clean InP(001)-2×4 with mixed dimers, neutral S atom on P's site, 2.77 nm² cell
functional: r2SCAN+rVV10
remark: this method missed its lab check
segregation energy from the seventh atomic layer to the top atomic layer (negative if favourable): -0.68 eV
segregation energy from the seventh atomic layer to the third atomic layer (negative if favourable): -0.58 eV

clean GaP(001) with the (2×4) mixed-dimer reconstruction, neutral C atom on P's site, surface supercell of 2.36 nm²
functional: rev-vdW-DF2//r2SCAN+rVV10
remark: r2SCAN+rVV10 missed its lab check; includes a rearrangement of the surface
segregation energy from the seventh atomic layer to the top atomic layer (negative if favourable): 0.77 eV